formula & space group & functional & G_Hill [GPa] & Young's modulus (Voigt–Reuss–Hill average) [GPa] & elastic stiffness constant C11 [GPa] & elastic stiffness constant C12 [GPa] & elastic stiffness constant C13 [GPa] & elastic stiffness constant C33 [GPa] \\
\hline
tetragonal Nb3ZnIn2 intermetallic & P4/mmm & SG4 & 61.07 & 161.2 & 286.3 & 68.12 & 104.9 & 218.6 \\
hexagonal Mn2Fe9Co intermetallic & P-6m2 & PET-OMat-S (machine-learned potential) & 127.7 & 306.8 & 363.4 & 96.56 & 61.67 & 375.4 \\